gas-phase DEA channel C2F5CH=CH2 + e⁻ → CF3CF2CHCH⁻ + H, parent molecule: 3,3,4,4,4-pentafluoro-1-butene
functional: r2SCAN-D4//ωB97X-D3(BJ)
remark: not checked against measurements
thermochemical threshold Eth(0 K): 3.00 eV

TaH2Cl2⁺ formation from gas-phase TaH2Cl3 (e⁻ + TaH2Cl3 → TaH2Cl2⁺ + Cl + 2e⁻)
functional: PBE0-D3(BJ)//ωB97X-D3(BJ)
remark: not checked against measurements
thermochemical threshold Eth(0 K): 11.90 eV

gas-phase reaction e + CoO(OH) → Co(OH) + O⁺ + 2e
functional: PBE0-D3(BJ)//ωB97X-D3(BJ)
remark: not checked against measurements
thermochemical threshold Eth(0 K): 18.20 eV

Mn(OH)⁺ formation from gas-phase MnO(OH) (e⁻ + MnO(OH) → Mn(OH)⁺ + O + 2e⁻)
functional: ωB97M-V//ωB97X-D3(BJ)
remark: not checked against measurements; spin-contaminated
thermochemical threshold Eth(0 K): 11.51 eV

gas-phase dissociative ionization e⁻ + c-C4HF7 → C4HF6⁺ (SMILES F[C]1C(F)C(F)(F)C1(F)F) + F + 2 e⁻, parent molecule: heptafluorocyclobutane
functional: B2GP-PLYP-D3(BJ)//ωB97X-D3(BJ)
remark: this method's mean absolute error is over its lab check's limit
thermochemical threshold Eth(0 K): 14.38 eV

gas-phase dissociative ionization e⁻ + AuCl(PMe3) → Au(PMe3)⁺ + Cl + 2 e⁻
functional: r2SCAN-D4//ωB97X-D3(BJ)
remark: not checked against measurements
thermochemical threshold Eth(0 K): 10.33 eV

electron-impact dissociative attachment of C2F5Cl gas forming C2F5 and Cl⁻, parent molecule: chloropentafluoroethane
functional: CCSD(T)//ωB97X-D3(BJ)
remark: not checked against measurements
thermochemical threshold Eth(0 K): 0.10 eV

neutral loss of CH2F on electron ionization of gaseous CH2FCF2 (products: CF2⁺ + CH2F + 2 e⁻), parent molecule: 1,1,2-trifluoroethyl radical
functional: PBE0-D3(BJ)//ωB97X-D3(BJ)
remark: not checked against measurements
thermochemical threshold Eth(0 K): 13.75 eV

gas-phase ion-pair formation e⁻ + GeCl2(OMe) → GeCl(OMe)⁺ + Cl⁻ + e⁻
functional: r2SCAN-D4//ωB97X-D3(BJ)
remark: not checked against measurements
thermochemical threshold Eth(0 K): 7.93 eV

gas-phase dissociative ionization e⁻ + GeHMeCl → GeHCl + CH3⁺ + 2 e⁻
functional: PBE0-D3(BJ)//ωB97X-D3(BJ)
remark: not checked against measurements
thermochemical threshold Eth(0 K): 11.82 eV

the gas-phase dissociative ionization e⁻ + B(PH3) → B⁺ + PH3 + 2 e⁻
functional: ωB97M-V//ωB97X-D3(BJ)
remark: not checked against measurements; a ground state's spin is unsure
thermochemical threshold Eth(0 K): 8.63 eV

gas-phase ion-pair formation e⁻ + RuMeCl → RuCl⁺ + CH3⁻ + e⁻
functional: PBE0-D3(BJ)//ωB97X-D3(BJ)
remark: not checked against measurements; a ground state's spin is unsure
thermochemical threshold Eth(0 K): 10.45 eV

gas-phase electron-impact dissociative ionization Ga(AsH3) + e⁻ → Ga⁺ + AsH3 + 2e⁻
functional: ωB97M-V//ωB97X-D3(BJ)
remark: not checked against measurements
thermochemical threshold Eth(0 K): 6.00 eV

gas-phase dissociative ionization e⁻ + AsMe2(SMe) → AsMe(SMe)⁺ + CH3 + 2 e⁻
functional: CCSD(T)//ωB97X-D3(BJ)
remark: not checked against measurements
thermochemical threshold Eth(0 K): 9.69 eV

gas-phase dissociative electron attachment e⁻ + SiMe(OH)2 → Si(OH)2 + CH3⁻
functional: r2SCAN-D4//ωB97X-D3(BJ)
remark: not checked against measurements
thermochemical threshold Eth(0 K): 1.96 eV

gas-phase dissociative electron attachment e⁻ + AlH(OEt) → Al(OEt) + H⁻
functional: PBE0-D3(BJ)//ωB97X-D3(BJ)
remark: not checked against measurements
thermochemical threshold Eth(0 K): 0.89 eV